HSE06-D3(BJ)//r2SCAN+rVV10 run on amorphous SiO2 with 4.1 OH per nm², etch step (*O)2SiF(OH) + HF(g) + H2O(g) → (*O)SiF2(OH) + *OH + H2O(g) (HF breaking the Si-O back bond, with H2O as the proton's relay), at a site where one Si atom starts bonded to F at 1.59, O at 1.59, O at 1.61, O at 1.63 Å, 1.45 nm² cell (remark: r2SCAN+rVV10 missed its lab check on barriers; one patch of a glass that a learned potential made; one site of one small amorphous model; the reference surface relaxed to a lower form; the surface is metastable, as it has a lower form) finished: E_a from the adsorbed state = 0.43 eV